Calculated properties

r²SCAN+SOC run on Cr1 Hf2 N4 Zr1 (Pmmm) finished: net magnetic moment μ = 0.4 μB/atom
DFT-r2SCAN run on LaBiFe2O6 (Pmn21) finished: formation enthalpy = -2.1 eV atom⁻¹